{"compound": "zinc-blende GeSi", "system": "interstitial vanadium, ordered alloy, total magnetic moment 2 μB for q = +1 and 1 μB for q = 0, metastable configuration for q = +1", "method": "DD-r2SCAN", "remark": "the spin is unsure; from an extrapolated curve; such barriers missed their lab check, and real ones can be far lower", "classical thermal barrier for electron capture from the 1D configuration-coordinate model, starting charge state +1 [eV]": 0.12, "classical activation energy for hole capture at charge 0, from the CC diagram [eV]": 1.81}
{"compound": "β-Si3N4", "space_group": "P63/m", "system": "Sb on Si's site, net spin 1 μB at charge 0 and 0 μB at charge -1, in a metastable form at charge -1", "method": "DD-r2SCAN", "remark": "one charge is never the lowest (negative U); such barriers missed their lab check, and real ones can be far lower", "classical thermal barrier for electron capture from the 1D configuration-coordinate model, starting charge state 0 [eV]": 0.76, "activation barrier for capture of an electron at charge 0, Marcus model [eV]": 0.45, "activation barrier for capture of a hole at charge -1, Marcus model [eV]": 2.09}
{"compound": "α-Al2O3", "space_group": "R-3c", "system": "interstitial Ru, net spin 0 μB at charge +2 and 1 μB at charge +1", "method": "HSE06", "remark": "from an extrapolated curve; such barriers missed their lab check, and real ones can be far lower", "classical thermal barrier for electron capture from the 1D configuration-coordinate model, starting charge state +2 [eV]": 0.17}
{"compound": "monoclinic HfO2", "space_group": "P21/c", "system": "interstitial Ti, net spin 1 μB at charge +3 and 0 μB at charge +2", "method": "r²SCAN", "remark": "the spin is unsure; the host also self-traps holes; such barriers missed their lab check, and real ones can be far lower", "classical activation energy for hole capture at charge +2, from the CC diagram [eV]": 1.07, "activation barrier for capture of a hole at charge +2, Marcus model [eV]": 0.75}
{"compound": "monoclinic GaInO₄Zn", "space_group": "P2/m, monoclinic", "system": "substitutional Pt impurity at the Ga site, ordered cations, spin moment of 1 μB in the 0 charge state and 0 μB in the -1 charge state", "method": "HISS", "remark": "such barriers missed their lab check, and real ones can be far lower", "classical thermal barrier for electron capture from the 1D configuration-coordinate model, starting charge state 0 [eV]": 0.01, "activation barrier for capture of an electron at charge 0, Marcus model [eV]": 0.01, "activation barrier for capture of a hole at charge -1, Marcus model [eV]": 0.46}
{"compound": "wurtzite GaN", "space_group": "P63mc", "system": "interstitial Rh, net spin 2 μB at charge +1 and 1 μB at charge 0", "method": "DD-r2SCAN", "remark": "one vibration describes it poorly; from an extrapolated curve; such barriers missed their lab check, and real ones can be far lower", "classical activation energy for hole capture at charge 0, from the CC diagram [eV]": 1.79}
{"compound": "4H-CSi", "system": "complex formed by a substitutional As impurity at the Si site and a vacant C site, hk configuration, Si(h) and C(k) sites, total magnetic moment 1 μ_B for q = 0 and 0 μ_B for q = -1", "method": "r²SCAN", "remark": "such barriers missed their lab check, and real ones can be far lower", "classical thermal barrier for electron capture from the 1D configuration-coordinate model, starting charge state 0 [eV]": 0.01, "activation barrier for capture of an electron at charge 0, Marcus model [eV]": 0.00, "activation barrier for capture of a hole at charge -1, Marcus model [eV]": 1.14}
{"compound": "Si", "system": "interstitial Co, total magnetic moment 2 μB for q = +1 and 1 μB for q = 0", "method": "HISS", "remark": "the spin is unsure; a lower electronic state was found; one charge would lose its carrier to a band; such barriers missed their lab check, and real ones can be far lower", "classical thermal barrier for electron capture from the 1D configuration-coordinate model, starting charge state +1 [eV]": 0.10}
{"compound": "diamond (C)", "system": "Ru on a lattice site, total magnetic moment 0 μB for q = 0 and 1 μB for q = -1", "method": "r²SCAN", "remark": "one charge would lose its carrier to a band; the carrier changes its orbital on the way; such barriers missed their lab check, and real ones can be far lower", "classical thermal barrier for electron capture from the 1D configuration-coordinate model, starting charge state 0 [eV]": 0.08, "activation barrier for capture of an electron at charge 0, Marcus model [eV]": 0.08}
{"compound": "α-quartz O₂Si", "space_group": "P3₂21, trigonal", "system": "vacant Si site, net magnetization 1 μB (q = -1), 0 μB (q = -2), metastable geometry for q = -1", "method": "HISS", "remark": "one charge is never the lowest (negative U); from an extrapolated curve; such barriers missed their lab check, and real ones can be far lower", "classical activation energy for hole capture at charge -2, from the CC diagram [eV]": 2.13}
{"compound": "bixbyite In₂O₃", "system": "complex formed by a vacant O site and interstitial H, total magnetic moment 0 μB for q = +3 and 1 μB for q = +2", "method": "r²SCAN", "remark": "one charge is never the lowest (negative U); the pair isn't bound at some charges; from an extrapolated curve; such barriers missed their lab check, and real ones can be far lower", "classical thermal barrier for electron capture from the 1D configuration-coordinate model, starting charge state +3 [eV]": 0.00, "activation barrier for capture of an electron at charge +3, Marcus model [eV]": 0.01}
{"compound": "AlN", "system": "substitutional C impurity at the N site, total magnetic moment 2 μB for q = +1 and 1 μB for q = 0", "method": "DD-r2SCAN", "remark": "from an extrapolated curve; such barriers missed their lab check, and real ones can be far lower", "classical activation energy for hole capture at charge 0, from the CC diagram [eV]": 0.06}
{"compound": "monoclinic O₂Zr", "space_group": "P2₁/c, monoclinic", "system": "substitutional Os impurity at the Zr site, net magnetization 0 μB (q = -2), 1 μB (q = -3), metastable geometry for q = -2", "method": "r²SCAN", "remark": "a lower electronic state was found; one charge is never the lowest (negative U); such barriers missed their lab check, and real ones can be far lower", "classical thermal barrier for electron capture from the 1D configuration-coordinate model, starting charge state -2 [eV]": 0.12, "activation barrier for capture of an electron at charge -2, Marcus model [eV]": 0.12}
{"compound": "β-Ga₂O₃", "system": "substitutional N impurity at the O site, 3-fold Ga-coordinated O site, mean distance 1.91 Å, total magnetic moment 0 μB for q = +3 and 1 μB for q = +2, metastable configuration for q = +3", "method": "DD-r2SCAN", "remark": "one charge is never the lowest (negative U); a lower electronic state was found; from an extrapolated curve; such barriers missed their lab check, and real ones can be far lower", "classical thermal barrier for electron capture from the 1D configuration-coordinate model, starting charge state +3 [eV]": 1.33}